seifertite (SiO2) (Pbcn): calculated and measured properties

Density
- calculated, PBEsol: 4.306 g/cm³
- calculated, r2SCAN0: 4.44 g/cm³
- calculated, r2SCAN: 4.346 g/cm³
- calculated, PBE: 4.215 g/cm³
- calculated, HSE06: 4.372 g/cm³
- expt.: 4.3 g/cm³ (seifertite)